crystal, symmetry, system, functional, electronic DOS in a window of about ±0.2 eV centered on the Fermi energy [states/eV per atom]
YNi2In, P63/mmc, "(10-10) surface, 11.3 Å film", r²SCAN, 0.684
BaIrNiAs2, I-4m2, "(100) face, d_slab = 8.0 Å", r²SCAN, 0.530